Simulation summary

Within optB88-vdW//rev-vdW-DF2, the decomposition of surface-bound MoOCl4 to surface-bound MoCl4 and O on Mo(110) with 10.7 coadsorbed H atoms per nm² (1.12 nm² cell) (remark: the same calculation in rev-vdW-DF2 missed its lab check on clean surfaces' barriers; an adsorbed state may be short-lived; it may split as it lands; the layer rearranges into a higher form than its reference, and a lower one may exist; no saddle, as the path falls straight to the products) is found to have an energy of the proposed path's top above the adsorbed reactant of 0.18 eV.

Within optB88-vdW//rev-vdW-DF2, the reaction Ru(dmpd)2* → Ru(CH3C(CH)CHC(CH2)CH3)(dmpd)* + H* on Ru(0001) (dmpd: 2,4-dimethylpentadienyl) (remark: the same calculation in rev-vdW-DF2 missed its lab check; the barrier may be too low, as DFT didn't follow the whole path; no saddle, as the path falls straight to the products) is found to have an energy of the proposed path's top above the adsorbed reactant of 0.17 eV and an energy of the proposed path's top relative to the gas-phase reactant of -0.94 eV.

Within RPBE//rev-vdW-DF2, the reaction Al(CH3CH(CH2)CH3)2(Cp)* → Al(CH3CH(CH2)CH3)2* + (Cp)* on Al/Rh-terminated RhAl(110) (remark: no saddle was found on the path) is found to have an energy of the proposed path's top above the adsorbed reactant of 0.00 eV and an energy of the proposed path's top relative to the gas-phase reactant of -0.08 eV.

Within RPBE//rev-vdW-DF2, the dissociation of adsorbed O3 into adsorbed O2 and O on Ir(211) (remark: a stray imaginary mode, so a lower structure may lie near; it probably has a faster way to split; no saddle, as the path falls straight to the products) is found to have an energy of the proposed path's top above the adsorbed reactant of 0.01 eV.

the MoSi2(10-11) surface reaction MoO2Br* → MoOBr* + O* (hexagonal crystal structure, Si-terminated slab) was studied in r2SCAN+rVV10//rev-vdW-DF2 (remark: the same calculation in rev-vdW-DF2 missed its lab check; no saddle, as the path falls straight to the products), where its energy of the proposed path's top above the adsorbed reactant equals 0.95 eV.